Calculations on GaLaCaGe (space group #38) (lattice parameters set to CaLaGaSi values) with vdW-DF3-opt1 yield a density of states within about 0.2 eV of the Fermi energy of 0.489 states/eV per atom and an average v_F of 3.113 10⁵ m/s.